DFT results

monoclinic TeAt3 (C2/m) was studied in r2SCAN+rVV10, where its average Bader volume of Te equals 34.2 Å^3 and its average Bader volume of At equals 48.3 Å^3.
PbMo6Se8 (R-3) was studied in DFT-r2SCAN, where its average Bader volume of Pb equals 25.1 Å^3, its average Bader volume of Mo equals 14.2 Å^3 and its average Bader volume of Se equals 26.7 Å^3.
Within DFT-r2SCAN, monoclinic AgRuVO6 (C2/c) is found to have an average Bader volume of Ag of 14.9 Å^3, an average Bader volume of Ru of 9.7 Å^3, an average Bader volume of V of 6.2 Å^3 and an average Bader volume of O of 12.0 Å^3.
Within DFT-r2SCAN, monoclinic K3Al(PO4)2 (C2/m) is found to have an average Bader volume of K of 17.6 Å^3, an average Bader volume of Al of 3.2 Å^3, an average Bader volume of P of 2.7 Å^3 and an average Bader volume of O of 14.7 Å^3.
orthorhombic LaMn2AmO6 (Pmc2_1) was studied in r2SCAN+U, where its average Bader volume of La equals 17.4 Å^3, its average Bader volume of Mn equals 7.7 Å^3, its average Bader volume of Am equals 16.8 Å^3 and its average Bader volume of O equals 12.0 Å^3.
monoclinic ScRhZn11 (C2/m) was studied in DFT-r2SCAN, where its average Bader volume of Sc equals 12.5 Å^3, its average Bader volume of Rh equals 18.4 Å^3 and its average Bader volume of Zn equals 14.6 Å^3.
monoclinic C4H5CdN3O6 (P2_1/c) was studied in r2SCAN+rVV10, where its average Bader volume of Cd equals 14.9 Å^3, its average Bader volume of C equals 5.7 Å^3, its average Bader volume of O equals 17.3 Å^3, its average Bader volume of N equals 13.1 Å^3 and its average Bader volume of H equals 1.8 Å^3.
Ba2AgGe3 (Fmmm) was studied in DFT-r2SCAN, where its average Bader volume of Ba equals 28.6 Å^3, its average Bader volume of Ag equals 26.7 Å^3 and its average Bader volume of Ge equals 28.3 Å^3.
Within DFT-r2SCAN, orthorhombic Ti6AlBi (Amm2) is found to have an average Bader volume of Ti of 14.9 Å^3, an average Bader volume of Al of 23.2 Å^3 and an average Bader volume of Bi of 29.5 Å^3.
Within DFT-r2SCAN, ScFe3Si2 (P6/mmm) is found to have an average Bader volume of Sc of 10.9 Å^3, an average Bader volume of Fe of 13.4 Å^3 and an average Bader volume of Si of 14.7 Å^3.
Within r2SCAN+rVV10, monoclinic C14H16Cl2N4O4 (C2/c) is found to have an average Bader volume of C of 8.7 Å^3, an average Bader volume of H of 4.9 Å^3, an average Bader volume of O of 15.1 Å^3, an average Bader volume of N of 13.7 Å^3 and an average Bader volume of Cl of 35.7 Å^3.
monoclinic MgCoMn3O8 (C2/m) was studied in r2SCAN+U, where its average Bader volume of Mg equals 4.6 Å^3, its average Bader volume of Co equals 7.6 Å^3, its average Bader volume of Mn equals 7.3 Å^3 and its average Bader volume of O equals 13.3 Å^3.